First-principles data

Ag3Al2Au3 (P-62m) | PBEsol | density of electronic states g(E) within roughly 0.2 eV on either side of the Fermi level 0.243 states/eV per atom
Ag3Ba2PdZn4 (C222) | r2SCAN | Debye temperature (elastic) 170.3 K
IrNbNiZn (I-4m2), Al on the Ni site, 1 in 8 | r2SCAN+rVV10 | density of electronic states g(E) within roughly 0.4 eV on either side of the Fermi level 0.533 states/eV per atom
InGa4Sb5 (I-4), Pb substituting for Ga, 1 in 12 | PBEsol | calculated HOMO-LUMO gap 0.000 eV